{"formula": "tetragonal MoB (001) on hexagonal AlN (10-10)", "xc": "r²SCAN+rVV10", "minimum atom–atom distance between film and substrate [angstrom]": 2.12, "interface dipole barrier [eV]": 0.0821}
{"formula": "cubic Al (111) on trigonal MgI2 (01-11), coincidence cell 4", "xc": "r²SCAN+rVV10", "minimum atom–atom distance between film and substrate [angstrom]": 3.11, "interface dipole barrier [eV]": -0.187}